- MnOF [P41212]: HSEsol (remark: not the ground state) magnetization M 1.33 μB per atom